DFT results

According to HSE06 at r2SCAN's lattice, C on Si's site next to a vacancy of O in alpha-quartz SiO2 (P3221) (charge -2, C1 symmetry) (remark: the structure may be metastable in r2SCAN) has a ⟨d(C–O)⟩ over 2 O neighbors of the defect C of 1.423 Å.
According to ωB97X-D3(BJ), the gas-phase reaction SiCl3(CH2CH2CH3) + cyclo[OSiH2OSiH2OSiH2] → SiCl2(CH2CH2CH3)(OSiH2OSiH2OSiH2Cl) (second reactant: a molecular model of a siloxane ring of three Si; surface modeled: silica) has a ΔS‡(298 K, 1 bar) relative to separated reactants on the singlet surface of -194.3 J/(mol K) and a ZPVE term in the enthalpy barrier for the singlet channel with respect to infinitely separated reactants of 4.4 kJ mol⁻¹.
According to r2SCAN+rVV10, the reaction O(surface) + 2 HF(g) → 2 F(surface) + H2O(g) on fluorinated bixbyite In₂O₃(111) with 3.4 bridging F/nm², after substituting 2 F for each of 1.1 O/nm² (1.78 nm² cell) (remark: not checked against measurements) has a mean reaction energy between zero coverage and this coverage of -1.56 eV and an average reaction energy from 0.6 per nm² to this coverage of -1.47 eV.
At the r2SCAN+rVV10 on rescaled r2SCAN geometries level, N trapped at a vacancy of Pd in Pd₂Si (P6̄2m, #189) (the lowest of the inequivalent Pd sites) (remark: not checked against measurements) shows a log₁₀(N_vac/N_host) for a trapped N fraction of 0.5 at T = 100 °C of -8.7, a log₁₀(N_vac/N_host) for a trapped N fraction of 0.5 at T = 400 °C of -5.1 and a log₁₀(N_vac/N_host) for a trapped N fraction of 0.5 at T = 800 °C of -3.4.
According to DLPNO-CCSD(T)/CBS//B3LYP-D4 plus ωB97M-V/SMD solvation, the aqueous SiH₂(GeH₃)-GeH₃ + HF reaction (Si–Ge cleavage, SiGe cluster model) (3 further explicit waters, etchant at 1 mol/L, an alternative to the lowest path found, associative path) (remark: this method missed its lab check; ωB97M-V's barriers for Ge and SiGe are far above those from measured etch rates) has a Gibbs free energy barrier at 25 °C (largest rise from the reactants or any preceding minimum) of 111.6 kJ mol⁻¹.
According to r2SCAN-D4/SMD//B3LYP-D4 with no outer waters and a literature proton hydration energy, the dissociation of aqueous [WO₂Cl(OH)(H₂O)₂] into H⁺ and [WO₂Cl(OH)₂(H₂O)]⁻ (remark: the same calculation in ωB97M-V/SMD missed its lab check; the method's mean absolute error on like measurements is 4.0 log units) has an acid dissociation constant (pKa) at 25 °C of -0.8.
According to r2SCAN molecular dynamics, the recoil ejection of W from the surface of clean (110)-oriented tungsten surface (kick along the outward normal to the W atom, which has 10 W-W bonds to the surface and is outermost, 0.85 nm² cell at 0 K, one trajectory after a recoil of 11.18 eV) has a maximum force opposing ejection of the W atom of 3.94 eV/Å, a vertical distance risen by W at the point of strongest force of 1.61 Å, an off-normal flight angle at the point of W escape of 0 °, a surface-parallel component of the W kinetic energy at escape of 0.00 eV, a kinetic energy of the substrate when W clears the surface of 0.26 eV and a largest displacement of any substrate atom when the tungsten atom breaks free of the surface of 0.14 Å.
At the r2SCAN+rVV10 level, a slab model of the tetragonal HfO₂ (001) surface (P42/nmc, free-standing, 6 cation layers) (indexed on a 3.6 × 3.6 × 5.2 Å cell, with 1 NH3 taken up on each face per 25 Å² cell) (remark: not checked against measurements; the film left that phase as it relaxed, and what it became depends on the search) shows a bond length averaged over cation layer 1 as counted from each of the two surfaces of 2.105 Å, a bond length averaged over cation layer 2 as counted from each of the two surfaces of 2.107 Å and a bond length averaged over cation layer 3 as counted from each of the two surfaces of 2.108 Å.
According to r2SCAN+rVV10//rev-vdW-DF2, the reaction Ru(dmbd)(CO)2* → Ru(CO)2* + dmbd* on Al-terminated RuAl(100) (dmbd: 2,3-dimethylbutadiene) (remark: this method puts whole depositions too far uphill) has a surface reaction energy ΔE, each adsorbate in its own cell of -0.44 eV.
According to r²SCAN, substitutional Sb on the Cu site (SbCu) in Al₂Cu (I4/mcm, #140) (remark: not checked against measurements) has a formation energy relative to the most stable Sb site in the extreme Cu-rich limit, where a native defect has zero formation energy of 2.10 eV, a formation energy relative to the most stable Sb site in the extreme Al-rich limit, where a native defect has zero formation energy of 0.77 eV and a relative formation energy of Sb (most stable site = 0) at chemical potentials midway between the two limits of 1.44 eV.
According to r2SCAN+rVV10//rev-vdW-DF2, the dissociation of adsorbed SiHCl₃ into adsorbed SiCl₃ and adsorbed H on the Si-terminated (021) surface of C49-TiSi₂ (indexed with a < c < b) (remark: the same calculation in rev-vdW-DF2 missed its lab check) has an activation energy from the adsorbed reactant of 0.22 eV and an ETS − E(gas-phase reactant) of -0.13 eV.
At the DD-r2SCAN level, substitutional Ag on the Al site (AgAl) in wurtzite AlN (P6₃mc, #186) (in its lowest form at each charge) (remark: not checked against measurements) shows a minimum principal component of the elastic dipole tensor for q = 0 (positive = expansive) of 10.2 eV, a P2 (q = 0), elastic dipole tensor eigenvalue with P1 ≤ P2 ≤ P3 (positive for expansion) of 10.5 eV and an elastic dipole tensor, max. principal value (q = 0, > 0 for expansion) of 15.7 eV.
According to scalar-relativistic PBE0, an isolated neutral Na–Pt atom pair (lowest electronic state found, relative to the separate atoms) (remark: not checked against measurements) has an energy relative to the separated atoms at R = 0.6 Å of 701.7 eV, an energy relative to the separated atoms at R = 0.7 Å of 411.3 eV and an energy relative to the separated atoms at R = 0.8 Å of 252.0 eV.
According to ωB97M-V//ωB97X-D3(BJ), the AsHBr⁻ + Br dissociation channel of isolated AsHBr₂⁻ (remark: not checked against measurements) has a fragmentation energy at 0 K of 2.80 eV.
According to r²SCAN, Bi substituting for Al at the Σ7 (321)[-111] symmetric tilt grain boundary in fcc Al (one Bi atom per 0.30 nm² of boundary, pulled along its normal at 0 K with the lateral lattice held, 52-site bicrystal 4.9 Å across at its narrowest with boundaries 14 Å apart) (remark: not checked against measurements) has a last normal stress before it first gives way of 3.9 GPa.
According to HSE06 + Boltzmann transport with a constant mean free path, Rh₃YSi₂ (P6/mmm, #191) (r2SCAN structure) (remark: not checked against measurements) has a transverse ordinary magnetoresistance Δρ/ρ0 (three-axis mean, B × mean free path = 100 T·nm) of 2.0 %, a transverse ordinary magnetoresistance Δρ/ρ0 (three-axis mean, B × mean free path = 1000 T·nm) of 33 %, an orbital contribution to the longitudinal magnetoresistance at Bλ = 100 T nm, averaged over x, y and z of 0.69 % and an orbital contribution to the longitudinal magnetoresistance at Bλ = 1000 T nm, averaged over x, y and z of 12 %.